{"formula": "clean Si(001)-2×1", "case": "band of the antisymmetric Sn-H stretch of SnH3 bonded to Si (one mode per cell) at the reacting site after the step SnH4(g) → SnH3* + H* (at the two atoms of one dimer (bare Si and bare Si)), 2.4 nm² cell", "xc": "r2SCAN+rVV10", "remark": "not checked against measurements; this method's intensities are noisy on Si and Ge, and weak ones by twofold or more; the product may have lower forms", "surface-normal component of the infrared intensity per cell [km/mol]": 8.1}
{"formula": "amorphous SiO2 with 4.1 OH per nm²", "case": "band of the Si-O stretch of O bonded to Mo and Si (mixed with the symmetric Mo-O stretch of O bonded to Mo and Si; one mode per cell) at the reacting site after the step O-H* + O-MoCl4* → (O)2MoCl3* + HCl (earlier: MoCl5 binds at O-H and loses Cl as HCl), 1.5 nm² cell", "xc": "r2SCAN+rVV10", "remark": "not checked against measurements; one small patch, and a learned potential made the glass; the product may have lower forms", "surface-normal component of the infrared intensity per cell [km/mol]": 460}